Calculated properties

Calculations on Mg3CdZn4O8 (Pm) with MACE-MPA-0 (machine-learned potential) yield a volume of 12.8 Å³/atom.

Calculations on Ta2WRu (P4/mmm) (+3% uniaxial strain along [110]) with PET-OMat-S (machine-learned potential) yield an energy relative to the unstrained cell of 11.99 meV/atom and a uniaxial stress, positive in tension of 7.755 GPa.

With DFT (PBE), we obtain for AlGaS3 (R3c, rhombohedral) a hole mass (harmonic mean over directions) of 0.636 m_e.

Calculations on NaMgNdHg (F-43m) (+2% uniaxial strain along [001]) with SevenNet-l3i5 (machine-learned potential) (remark: not the ground state) yield a volume of 27.1 Å³/atom.